Simulation summary

With r²SCAN, we obtain for a (001)-oriented Zn$_{2}$Ag$_{2}$Lu$_{3}$ surface [I4/mmm, #139] a vacuum work function of 4.15 eV.

Calculations on a (0001)-oriented TlZr$_{3}$B$_{5}$ surface [R-3m, #166] with r²SCAN yield a vacuum work function of 4.30 eV.

Calculations on a (01-18)-oriented Ga$_{2}$Ti$_{2}$O surface [R-3m, #166] with r²SCAN yield a vacuum work function of 3.83 eV.

With r²SCAN, we obtain for a (112)-oriented Al$_{7}$Pt$_{4}$Y$_{3}$ surface [C2/m, #12] a vacuum work function of 4.06 eV.

With r²SCAN, we obtain for the (100) surface of AcRu2Ge2 [Fddd] a vacuum work function of 3.85 eV.

With r²SCAN, we obtain for the (221) surface of NbRh3 [Pm-3m] a vacuum work function of 4.52 eV.

With r²SCAN+rVV10, we obtain for a (0001)-oriented La$_{4}$O$_{4}$N surface [R-3m, #166] a vacuum work function of 2.82 eV.

With r²SCAN, we obtain for a (100)-oriented Pb$_{2}$Tl$_{2}$Cu surface [P4bm, #100] a vacuum work function of 3.71 eV.

With r²SCAN+D4, we obtain for the (0001) surface of Hf2ON2H2 [R-3m] a vacuum work function of 1.78 eV.

Calculations on the (101) surface of YPdPt2 [P4/mmm] with LDA yield a vacuum work function of 4.54 eV.

Calculations on the (311) surface of ThWCoSi2 [Cccm] with r²SCAN yield a vacuum work function of 4.03 eV.

With r²SCAN, we obtain for a (121)-oriented IrOsY surface [Imma, #74] a vacuum work function of 3.84 eV.

With r²SCAN, we obtain for the (0001) surface of LaO [P-3m1] a vacuum work function of 3.18 eV.

Calculations on a (121)-oriented Hf$_{2}$N surface [Pnnm, #58] with r²SCAN yield a vacuum work function of 3.29 eV.

With r²SCAN, we obtain for the (01-18) surface of Hf2TaNbC4 [R-3m] a vacuum work function of 3.36 eV.

With r²SCAN, we obtain for the (314) surface of V4Mo3Tc [I4/mmm] a vacuum work function of 4.03 eV.

With r²SCAN, we obtain for a (0001)-oriented Ti$_{4}$Hg$_{2}$Mg$_{6}$O$_{7}$ surface [P-3m1, #164] a vacuum work function of 4.48 eV.

With r²SCAN, we obtain for a (201)-oriented B20 CoSi surface (spin-unpolarized) a vacuum work function of 4.88 eV. Experimentally, CoSi (P213) has a work function of 4.87 eV (polycrystal).

Calculations on a (112)-oriented LaB$_{3}$N surface [I4/mmm, #139] with r²SCAN yield a vacuum work function of 3.29 eV.

Calculations on a (213)-oriented SnZrRh$_{2}$ surface [I4/mmm, #139] with r²SCAN yield a vacuum work function of 3.66 eV.

Calculations on a (111)-oriented Ni$_{2}$Mg$_{3}$Ge surface [Fd-3m, #227] (spin-unpolarized) with r²SCAN yield a vacuum work function of 3.19 eV.

Calculations on a (111)-oriented Rh$_{2}$TlO$_{4}$ surface [Fd-3m, #227] with r²SCAN yield a vacuum work function of 3.99 eV.

With GGA-PBEsol, we obtain for the (151) surface of TiTaB3 [Cmcm] a vacuum work function of 4.11 eV.

With r²SCAN, we obtain for the (0001) surface of Ti6O2N [P-31m] a vacuum work function of 4.13 eV.

With r²SCAN, we obtain for a (101)-oriented AlGa$_{2}$Zr surface [I4/mmm, #139] a vacuum work function of 4.32 eV.

Calculations on a (113)-oriented Pt$_{2}$NiHf$_{3}$ surface [Cmcm, #63] (spin-unpolarized) with r²SCAN yield a vacuum work function of 4.13 eV.

Calculations on a (0001)-oriented Ta$_{3}$Ti$_{17}$LiC$_{14}$O$_{10}$ surface [P-3m1, #164] with r²SCAN yield a vacuum work function of 4.21 eV.

With r²SCAN, we obtain for a (013)-oriented BeTiSi surface [Pnma, #62] a vacuum work function of 4.32 eV.

Calculations on a (101)-oriented CoMnSi$_{2}$ surface [P2$_{1}$, #4] with r²SCAN yield a vacuum work function of 4.80 eV.

Calculations on the (0001) surface of K3Sc4Te8 [R-3m] with r²SCAN+rVV10 yield a vacuum work function of 2.00 eV.

Calculations on a (10-12)-oriented Hf$_{2}$Y surface [P6/mmm, #191] with r²SCAN yield a vacuum work function of 3.31 eV.

With r²SCAN, we obtain for a (20-1)-oriented Ir$_{2}$Si surface [P2/m, #10] a vacuum work function of 5.21 eV.